Calculated properties

amorphous Ti72Si18N10, melt-quenched, atoms at rest by r2SCAN + Kubo-Greenwood on PBEsol geometries (remark: this method missed its lab check on glasses; a learned potential made the glass) => electrical resistivity in the T → 0 limit 201 micro-ohm cm
cubic titanium monocarbide (space group Fm-3m, no. 225), random vacancies on the C sublattice, 12.0 defects per 100 lattice sites, i.e. 24% of the C sublattice, static lattice, directionally averaged by LDA + Kubo-Greenwood on PBEsol geometries (remark: not checked against measurements) => ρ_res 209 micro-ohm cm, ρ_res/c (c = defect concentration) 17 μΩ cm per % of sites
tetragonal copper dialuminide (space group I4/mcm, no. 140), site-exchange disorder, long-range order parameter S = 0.74, with 1 fully ordered and 0 fully disordered, static lattice, directionally averaged by r2SCAN + Kubo-Greenwood on PBEsol geometries (remark: not checked against measurements) => ρ_res 17.2 micro-ohm cm
cubic rhodium aluminide (space group Pm-3m, no. 221), randomly distributed O interstitials, 6.1 defects per 100 lattice sites, static lattice, directionally averaged by LDA + Kubo-Greenwood on PBEsol geometries (remark: not checked against measurements) => ρ_res 183 micro-ohm cm, ρ_res/c (c = defect concentration) 30 μΩ cm per % of sites
a-HfN, melt-quenched, static structure by r2SCAN + Kubo-Greenwood on PBEsol geometries (remark: this method missed its lab check on glasses; the true value may be far higher, owing to localization; a learned potential made the glass) => electrical resistivity in the T → 0 limit 452 micro-ohm cm
Mo (space group Im-3m), randomly placed interstitial C atoms, 6.0 per 100 lattice sites, atoms at rest, averaged over directions by PBEsol + Kubo-Greenwood (remark: not checked against measurements) => ρ_res 33.1 micro-ohm cm, ρ_res/c (c = defect concentration) 5.5 μΩ cm per % of sites
cubic Al₂Lu (space group Fd-3m, no. 227), site-exchange disorder, long-range order parameter S = 0.76, with 1 fully ordered and 0 fully disordered, static lattice, directionally averaged by r2SCAN + Kubo-Greenwood on PBEsol geometries (remark: not checked against measurements) => ρ_res 116 micro-ohm cm
tetragonal dimolybdenum nitride (space group I4₁/amd, no. 141), O randomly substituted for N, 12.0 defects per 100 lattice sites, i.e. 36% of the N sublattice, static lattice, directionally averaged by PBEsol + Kubo-Greenwood (remark: not checked against measurements; may be somewhat high, as the method gives the perfect crystal a resistivity too; the perfect host distorts too; even the perfect host changes shape in PBEsol, so it may not keep this structure; a cell changed shape, which a film might not allow) => ρ_res 38.3 micro-ohm cm, ρ_res/c (c = defect concentration) 3.2 μΩ cm per % of sites